Computed values

Within GGA-PBEsol, sodium azide (R$\bar{3}$m) (+2% [0001] uniaxial strain) is found to have a calculated electronic band gap of 3.9 eV. B$_{2}$PSb (P$\bar{4}$m2) (under 6 GPa) was studied in GW (G0W0@PBEsol), where its calculated electronic band gap equals 1.0 eV. Within LDA, BaMg$_{2}$Sb$_{2}$ (P$\bar{3}$m1) (in the unit cell of BaMg$_{2}$Bi$_{2}$) is found to have a calculated electronic band gap of 1.1 eV. SiSn (P6$_{3}$mc) (+1.5% (0001) biaxial strain) was studied in LDA (remark: doubtful: the gap is so narrow that the bands may be crossed or inverted), where its calculated electronic band gap equals 0.1 eV. Y$_{2}$AsPO$_{8}$ (I$\bar{4}$m2) was studied in GGA-PBE, where its calculated electronic band gap equals 4.2 eV. Al$_{4}$AsP$_{3}$ (P$\bar{4}$3m) was studied in B3LYP, where its calculated electronic band gap equals 2.8 eV. Na2Te (Fm-3m) (+1.6% uniaxial strain along [110]) was studied in GGA-PBEsol, where its calculated electronic band gap equals 2.0 eV. As measured, unstrained Nb3Ag (phase not stated) has a band gap of 0 eV (a metal, no gap). Within WC, Nb3Ag (Pm-3m) (on the lattice of W3Ag) is found to have a calculated electronic band gap of 0.0 eV.